First-principles data

compound & symmetry & method & result \\
\hline
AlCuEr & No. 189 & DFT-r2SCAN & ħω_p 4.04 eV; rms Fermi velocity ⟨v_F²⟩^(1/2) 4.42 ×10⁵ m/s; bulk resistivity × electron mean free path 14.2 ×10⁻¹⁶ Ω m²; plasma frequency along the direction where it is lowest 3.70 eV; largest principal plasma frequency 4.65 eV; product of resistivity and electron mean free path along the most favourable axis 11.1 ×10⁻¹⁶ Ω m² \\
LiNaPo & No. 129 & r²SCAN+rVV10 & calculated minimum direct band gap with spin-orbit coupling 1.18 eV \\
BaNiSr2 & No. 63 & r²SCAN+rVV10 & reflectance at a wavelength of 450 nm 56 %; reflectance at a wavelength of 550 nm 56 %; reflectance at a wavelength of 633 nm 57 %; reflectance at a wavelength of 650 nm 58 % \\
Al20CaCr2 & No. 227 & DFT-r2SCAN & net magnetization 0.14 μB/atom \\
LiO6Pu2Rb3 & No. 12 & DFT-r2SCAN & calculated direct band gap 0.79 eV; calculated Eg^SOC 0.69 eV \\
Fe6Si & R-3m & DFT-r2SCAN & perceptual lightness L* 78; CIELAB a* (+ red, − green) 1; b* coordinate in CIELAB colour space 3; chroma (C*ab) 3 \\
InNbCl6 & C2/m & r²SCAN+rVV10 & formation enthalpy -1.44 eV per atom \\
Mg3Ag2Zn9 & Immm & DFT-r2SCAN & mean atoms-in-molecules (AIM) charge on Mg 1.56 e; mean atoms-in-molecules (AIM) charge on Ag -0.64 e; mean atoms-in-molecules (AIM) charge on Zn -0.38 e \\
Lu2TiO5 & Pnma & r²SCAN+SOC & valence-band spin splitting 0.00 meV; k-linear spin-splitting coefficient of the valence band 0.00 eV Å; energy separation of the spin-split conduction bands 0.00 meV; spin-splitting parameter α of the conduction band 0.00 eV Å \\
C10H6Cl2N2O2 & No. 14 & r²SCAN+SOC & valence-band spin splitting 0.00 meV; k-linear spin-splitting coefficient of the valence band 0.00 eV Å; energy separation of the spin-split conduction bands 0.00 meV; spin-splitting parameter α of the conduction band 0.00 eV Å \\
C2InSbTi4 & No. 187 & DFT-r2SCAN & C_abs/V of a small sphere in water (400–700 nm) 16 μm²/μm³; C_abs/V of a small sphere in water (700–1350 nm) 5.1 μm²/μm³ \\
Ag2SO4 & I-42m & DFT-r2SCAN & effective mass of electrons in the (001) plane 0.45 m0; c-axis electron effective mass 0.64 m0 \\
MoMnNi6 & P4/mmm & DFT-r2SCAN & mean atoms-in-molecules (AIM) charge on Mo 0.78 e; mean atoms-in-molecules (AIM) charge on Mn 0.71 e; mean atoms-in-molecules (AIM) charge on Ni -0.25 e \\
Mg(ClO4)2·4H2O & No. 12 & r²SCAN+rVV10 & average Bader volume of Mg 4.5 Å^3; average Bader volume of H 2.0 Å^3; average Bader volume of Cl 5.3 Å^3; average Bader volume of O 17.1 Å^3 \\
Zr5FePt2 & Pbam & DFT-r2SCAN & ε″ (interband, 3 eV) 17; ε″ (interband, 5 eV) 10 \\
CoNi3 & I4/mmm & DFT-r2SCAN & elastic tensor component C11 300 GPa; elastic tensor component C12 190 GPa; elastic tensor component C13 171 GPa; elastic tensor component C33 298 GPa; elastic tensor component C44 148 GPa; elastic tensor component C66 161 GPa \\